With DFT-LDA, we obtain for tetragonal TaAu2Cu (space group P4mm, No. 99) a ΔHf of -0.03 eV per atom.